Computed values

r²SCAN+rVV10 run on unsupported 8-cation-layer (101) slab cleaved from ferroelectric o-HfO2 (Pca21), polarization along c, fluorine substituted for oxygen 2:1 on both surfaces, 1 O replaced per surface per 36 Å² cell (remark: not checked against measurements; it may have no barrier to the lower form; only metastable) finished: change from the bulk in the spacing between cation layers 7 and 8 (counted from the polarization's positive face) = -7.8 %